Simulation summary

Compound; Space group; System; Theory; Remark; Result
hexagonal YCu2Ga3; P6/mmm, #191; -; PET-MAD-S 1.6 (machine-learned potential); -; "VRH shear modulus G 48.91 GPa; isotropic Young's modulus in the Voigt–Reuss–Hill (VRH) scheme 123.1 GPa; elastic stiffness c11 137.0 GPa; elastic stiffness c12 50.60 GPa; elastic stiffness c13 50.26 GPa; elastic stiffness c33 197.1 GPa"
orthorhombic Ga3AlSb2As2; Amm2, #38; -; DFT-r2SCAN; -; electron effective mass 0.04 m_e
hexagonal HfZrB4; P6/mmm, #191; -; mBEEF; -; V/N 10 Å³/atom
hexagonal LaPt3Al2; P6/mmm, #191; -; r2SCAN-L; -; V/N 18 Å³/atom
tetragonal Y2SiSe; P4/mmm, #123; -; MS-B86bl; -; heat of formation -1.3 eV per atom
orthorhombic YMoN3; Ama2, #40; (010) biaxial strain, ε = +0.75%; WC; -; calculated lowest direct band-gap energy E_dir 1.186 eV
monoclinic HfZr2N; C2, #5; uniaxially strained by +0.5% along [100]; DFT-PBEsol; -; lowest optical phonon frequency at Γ (imaginary shown as negative) 86.19 1/cm
rhombohedral Sr2Al3Ge; R-3m, #166; -; OFR2; -; D(E) averaged from about 0.2 eV below to about 0.2 eV above E_F 0.422 states/eV per atom
tetragonal Mn2As; P4/nmm, #129; uniaxially strained by +1% along [100]; PET-OMat-S (machine-learned potential); -; lowest optical phonon frequency at Γ (imaginary shown as negative) 62.98 1/cm
Ba2YTaO6; C2/m; -; DFT (LDA); -; V/N 14 Å³/atom
pseudocubic CdIn2Se4; -; -; DFT-r2SCAN; -; "lowest optical phonon frequency at Γ (imaginary shown as negative) 50.97 1/cm; orientationally averaged electronic relative permittivity ε_r,∞ 6.577; zero-frequency electronic refractive index (directional average) 2.564"
tetragonal Cu8SnSi; P4/m, #83; -; optB86b-vdW; doubtful; D(E) averaged from about 0.4 eV below to about 0.4 eV above E_F 0.262 states/eV per atom